Computed values

According to rVV10, the (100) surface of InGaS2 [P21/m] (12.7 Å film) has an ionisation energy of 5.31 eV.

At the r²SCAN level, the (100) surface of SrSnS2F [P4/nmm] (3.9 Å film) shows an E_vac − EF of 5.05 eV.

At the WC level, the (110) surface of NbRhAu [I4mm] (7.1 Å film) (remark: doubtful: it includes the strain energy of another functional's geometry) shows a γ_surf of 1.74 J m-2.

According to vdW-DF2, Cr_Mg (6-fold site) in Mg3Nb6O11 [P-3m1] (1 in 6) (remark: doubtful) has a total spin moment ms of the cell of 2.055 μB.

At the MS-B86bl level, the (110) surface of MgAgSn [F-43m] (9.1 Å film) shows an E_vac − EF of 4.22 eV.

At the PBEsol level, As substituting for Cd in cinnabar CdTe [P3121] (1 in 12) shows a calculated E_gap (HOMO-LUMO) of 0.000 eV.

At the PBEsol level, LaSnSe [I4/mmm] shows an elastic stiffness coefficient c33 of 87.86 GPa, an elastic stiffness coefficient c44 of 26.61 GPa, a ν (Hill average) of 0.255, a longitudinal sound velocity vl (polycrystalline) of 4.042 km s⁻¹, a transverse sound velocity vt of the polycrystalline aggregate of 2.318 km s⁻¹ and a Debye characteristic temperature from elastic data of 254.3 K.

According to r²SCAN, Sn2GeSi9 [P1] has an a-axis lattice constant of 3.983 angstrom, a unit-cell parameter b of 6.933 angstrom and a lattice parameter c of 10.54 angstrom.

At the PBEsol level, SrZrPdTe3 [P21/m] shows a bulk modulus K of 51 GPa.

According to PBEsol, Co substituting for Ni in LaRh2NiB [P2/m] (1 in 6) has a N(E) within ~0.4 eV of EF of 0.240 states/eV per atom.

At the PBEsol level, Co7Cu2Ag [Amm2] shows a formation energy of 0.17 eV atom⁻¹.

According to r2SCAN+rVV10, Co_Ag in RbKAg2Te2 [P-3m1] (1 in 8) has a total spin moment ms of the cell of 2 μB and a maximum site-projected spin moment of 1.932 μB.

At the HSE06 level, AuTlSb [Pna21] shows a N(E) within ~0.4 eV of EF of 0.222 states/eV per atom.

According to PBEsol+DMFT, CoCu2Al2 [I4/mmm] has a largest long-lived d-shell local moment in the paramagnetic state of 1.248 μB, a largest equal-time local magnetic moment of any d shell of 1.690 μB and a QP mass enhancement of 3.646.

According to PBEsol, Mn4FeRu3Ni4Ga4 [P-43m] has a formation energy of -0.20 eV atom⁻¹.

According to PBEsol, a (11-20)-oriented film of IrCo2Ni (about 8 Å thick, with Rh for the outermost Co) has a N(E) within ~0.2 eV of EF of 1.518 states/eV per atom, a spin polarisation near the Fermi level of -37.54 % and a maximum site-projected spin moment of 1.756 μB.

At the r2SCAN+SOC level, Cs2MgBr4 [I4/mmm] shows a harmonic average of the effective mass of holes over crystal directions of 1.704 m_e.

At the LDA level, a neutral Hf vacancy (next to 6 Se) in Hf3Zr2S6Se4 [P3m1] (45-atom cell) (remark: doubtful: the moment doesn't fit the electron count, so bands are partly filled on this k-mesh) shows a calculated E_gap (HOMO-LUMO) of 0.000 eV.

At the r²SCAN level, Zr_Sc in CsCl-type ScRu (1 in 16) shows a N(E) within ~0.4 eV of EF of 0.827 states/eV per atom.

At the HSE06 level, neutral V_O (1-fold site) in β-cobalt sulfate (48-atom cell, from the pure elements) (remark: not the ground state; doubtful: it includes the strain energy of another functional's geometry) shows an E_f of 2.99 eV.

At the HSE06 level, the (100) surface of TaNbIn [I4mm] (3.5 Å film) shows a calculated energy band gap of 0.00 eV.

At the r²SCAN level, vanadium replacing Pt in Cr3Si-type Nb3Pt (1 in 8) shows an a-axis lattice constant of 5.171 angstrom, a ⟨d⟩ from the doped site to its 12 NNs of 2.857 angstrom and a relative change in volume per atom of -0.043 %.

At the HSEsol level, a freestanding sheet of Hf3TiS5Se3 [Cm] (1 layer) shows a calculated energy band gap of 1.21 eV.

According to rVV10, InGa5Se5S [Cm] has a formation energy of -0.57 eV atom⁻¹.

According to rMS-RPBEl, neutral As_Sb (site 4 of 4) in InGa4AsSb4 [R3m] (30-atom cell) has a N(E) within ~0.4 eV of EF of 0.055 states/eV per atom.

At the SCAN+rVV10 level, W_Ti (site 2 of 2) in Ta5Ti3C8 [C222] (1 in 6) (remark: doubtful: it includes the strain energy of another functional's geometry) shows a substitution energy E_sub of 2.87 eV.

At the LDA level, Mg8S6TeSe [I-42m] shows a harmonic average of the effective mass of holes over crystal directions of 0.803 m_e.

At the PBEsol+D3 level, the (11-20) surface of CdZn3Te4 [R3m] (4.4 Å film) shows an ionisation energy of 5.51 eV.

At the r²SCAN level, a neutral Si-on-Pt antisite (5-fold site) in La2Pt3AgSi4 [P-4m2] (40-atom cell, from the pure elements) shows an E_f of 2.06 eV.

At the r2SCAN+SOC level, Al_Ge (site 1 of 3) in Ti3Nb3Ge4 [C2] (1 in 12) shows a N(E) within ~0.4 eV of EF of 0.431 states/eV per atom.

According to HSE06, a freestanding sheet of Tl4ZrSe4 [C2/m] (1 layer) has an ionisation energy of 4.90 eV.

According to PET-OMAD-S (machine-learned potential), Pb substituting for As in Ba2Pt6GeAs [R-3m] (1 in 4) has a substitution energy E_sub of 2.39 eV.